formula & symmetry & functional & remark & energy relative to the P21/c structure [meV/atom] \\
\hline
Cl & #12 & r2SCAN+D3(BJ) & - & 5.01 \\
AuS & #12 & HSE06+D3(BJ) & doubtful: it includes the strain energy of another functional's geometry & -24.99 \\
sudovikovite (PtSe$_{2}$) & - & HSE06 & doubtful: it includes the strain energy of another functional's geometry & -55.76 \\
WO3 & Pm-3m & PBEsol & - & 23.30 \\